Simulation summary

With r2SCAN molecular dynamics, we obtain for one impact of a neutral 15 eV He atom on bare W(100) (incident along the normal, on a line that passes 0.53 Å from W at the top and 1.73 Å from W 1.5 Å below the top, slab at 0 K) (remark: not checked against measurements; the error in the total energy is over a tenth of the energy lost; one trajectory, not a mean) a kinetic energy of the reflected He of 14.22 eV and a share of its energy that the reflected He keeps of 94.8 %.